Computed values

According to DFT-PBEsol, tetragonal AgAuPtZn (space group #99) (remark: without LO-TO splitting) has a highest zone-center phonon of 206 cm-1.

At the DFT-PBEsol level, Fe3PtPd2 (space group Pmmm) (remark: without LO-TO splitting) shows a highest zone-center phonon of 247 cm-1.

According to DFT-PBEsol, tetragonal InV2 (space group #139) (remark: without LO-TO splitting) has a highest zone-center phonon of 297 cm-1.

At the MEAM (force field) level, Pd2Ni (space group Immm) (remark: without LO-TO splitting) shows a highest zone-center phonon of 201 cm-1.

At the DFT-PBEsol level, SrMg2In6 (space group Immm) (remark: without LO-TO splitting) shows a highest zone-center phonon of 238 cm-1.

According to Stillinger-Weber (force field), tetragonal CdSe4TeZn4 (space group #119) (remark: without LO-TO splitting) has a highest zone-center phonon of 321 cm-1.

According to DFT-PBEsol, cubic NiPdSnZr (space group #216) (remark: without LO-TO splitting) has a highest zone-center phonon of 175 cm-1.

At the rVV10 level, monoclinic Bi2SbScTe6 (space group #6) (remark: without LO-TO splitting) shows a highest zone-center phonon of 198 cm-1.

At the PET-OMat-S (machine-learned potential) level, orthorhombic AgCu3 (space group #74) (remark: without LO-TO splitting) shows a highest zone-center phonon of 221 cm-1.

According to PET-OMat-S (machine-learned potential), tetragonal Ni5Ru4V4 (space group #87) (remark: without LO-TO splitting) has a highest zone-center phonon of 269 cm-1.

According to DFT-PBEsol, tetragonal NbSnZr (space group #139) (remark: without LO-TO splitting) has a highest zone-center phonon of 243 cm-1.

According to DFT-PBEsol, Ta5W4Mo (space group P4/mmm) (remark: without LO-TO splitting) has a highest zone-center phonon of 231 cm-1.

According to DFT-PBEsol, CaZr4Zn5 (space group P4/mmm) (remark: without LO-TO splitting) has a highest zone-center phonon of 204 cm-1.

According to PET-MAD-S 1.6 (machine-learned potential), tetragonal P2RhRuSr (space group #119) (remark: without LO-TO splitting) has a highest zone-center phonon of 391 cm-1.

According to rVV10, monoclinic Ge2S3Se5Sn2 (space group #6) (remark: without LO-TO splitting) has a highest zone-center phonon of 289 cm-1.

At the DFT-PBEsol level, monoclinic IrPSb (space group #14) (remark: without LO-TO splitting) shows a highest zone-center phonon of 469 cm-1.

According to PET-OMAD-S (machine-learned potential), hexagonal Ge2Nb3SiTi3 (space group #189) (remark: without LO-TO splitting) has a highest zone-center phonon of 479 cm-1.

At the PET-MAD-S 1.6+D3(BJ) (machine-learned potential) level, Rb2LiAs (space group Cmcm) (remark: without LO-TO splitting) shows a highest zone-center phonon of 497 cm-1.

At the PET-MAD-S 1.6 (machine-learned potential) level, tetragonal Ru5ScZr4 (space group #123) (remark: without LO-TO splitting) shows a highest zone-center phonon of 291 cm-1.

At the DFT-PBEsol level, hexagonal MoN3Ta2 (space group #189) (remark: without LO-TO splitting) shows a highest zone-center phonon of 700 cm-1.

At the PET-MAD-S 1.6 (machine-learned potential) level, trigonal C2Hf3Sn2Zr (space group #156) (remark: without LO-TO splitting) shows a highest zone-center phonon of 566 cm-1.

According to PET-MAD-S 1.6 (machine-learned potential), monoclinic Ag2B2SSe3 (space group #5) (remark: without LO-TO splitting) has a highest zone-center phonon of 620 cm-1.

According to PET-MAD-S 1.6 (machine-learned potential), orthorhombic Ba6InMg2 (space group #69) (remark: without LO-TO splitting) has a highest zone-center phonon of 153 cm-1.

According to DFT-PBEsol, Ni2AgCuIn8 (space group P422) (remark: without LO-TO splitting) has a highest zone-center phonon of 200 cm-1.

According to MEAM (force field), triclinic Cu13Ni2 (space group #2) (remark: without LO-TO splitting) has a highest zone-center phonon of 241 cm-1.

At the MEAM (force field) level, tetragonal MnNi2 (space group #141) (remark: without LO-TO splitting) shows a highest zone-center phonon of 302 cm-1.

According to PET-MAD-S 1.6 (machine-learned potential), orthorhombic AgInSr3 (space group #63) (remark: without LO-TO splitting) has a highest zone-center phonon of 122 cm-1.

According to PET-OMat-S (machine-learned potential), Rh4Ni (space group Immm) (remark: without LO-TO splitting) has a highest zone-center phonon of 218 cm-1.

According to PET-OMat-S (machine-learned potential), tetragonal RhTi2W (space group #123) (remark: without LO-TO splitting) has a highest zone-center phonon of 315 cm-1.

According to MEAM (force field), tetragonal CoPt3 (space group #139) (remark: without LO-TO splitting) has a highest zone-center phonon of 202 cm-1.

At the DFT-PBEsol level, rhombohedral Au2Co3Ta2 (space group #166) (remark: without LO-TO splitting) shows a highest zone-center phonon of 246 cm-1.

According to SevenNet-0 (machine-learned potential), tetragonal Hf2RhZn (space group #123) (remark: without LO-TO splitting) has a highest zone-center phonon of 101 cm-1.